Computed values

Compound  Case  Theory  Remark  Result
amorphous 5:1:6 indium-gallium-zinc oxide  O atom (bonded to 4 In; 2.90 Å from the defect) at interstitial H (charge +1; as a hydroxyl; nearest metals Zn at 2.5 Å, Zn at 2.6 Å, In at 2.7 Å, In at 3.0 Å and Zn at 3.3 Å)  LAK on r2SCAN geometries  such values missed their lab check; a learned potential made the glass  quadrupole coupling C_Q of ¹⁷O -2.24 MHz
clean tungsten (110) surface  reaction Mo(NtBu)2(NMe2)2 → Mo(NtBu)(NMe2)2* + NtBu* (Mo(NtBu)2(NMe2)2 = bis(tert-butylimido)bis(dimethylamido)molybdenum) at a full inhibitor layer of bis(dimethylamino)dimethylsilane (bound by SiMe2(NMe2)2 → SiC4H12N* + C2H6N*; 1.3 per nm²), 1.48 nm² cell, gas at 10 Pa  transition-state theory on rev-vdW-DF2//r2SCAN+rVV10  not checked against measurements; from a constrained structure, not a true saddle; the inhibitors move aside, over an unknown barrier; with estimated vibrations  log10 of the rate constant of the reaction from the adsorbed state in s⁻¹ (250 °C) -39.7